Simulation summary

GdTeI [Pmmn, no. 59] was studied in r²SCAN+rVV10, where its largest atomic magnetic moment equals 7.02 Bohr magnetons, its net magnetization equals 0.00 T and its E(lowest non-FM order) − E(FM) equals -4 meV per magnetic atom.
Sn<sub>8</sub>IF<sub>31</sub> [P4mm, no. 99] was studied in HSE06, where its theoretical E<sub>g</sub> equals 2.34 eV.